DFT results

- freestanding 2H-phase WSe2 monolayer with one W atom replaced by Nb under 2% in-plane biaxial compression: HSE06 (remark: depends on the cell's size; a lower bound, as the guest's own compounds aren't counted; not checked against measurements) formation energy of the neutral defect, W-rich, relative to body-centred cubic Nb -0.73 eV, formation energy of the neutral defect, Se-rich, relative to body-centred cubic Nb -2.63 eV
- isolated titanium adatom on an unsupported 2H-WS2 monolayer: r2SCAN+rVV10 (remark: the same atoms are lower as another defect; not checked against measurements) neutral defect formation energy (hcp titanium reference) 2.98 eV